According to r²SCAN, orthorhombic Cs3Au2 (space group Pnma, orthorhombic) has a partial DOS of Au 5d states at EF per eV and Au atom of 0.010. According to r²SCAN, monoclinic PdTeSe2 (space group P2/c, monoclinic) has a number of 4p electrons per selenium atom in filled states of 4.3 and an occupied Se 4p band center relative to the Fermi level of -3.67 eV.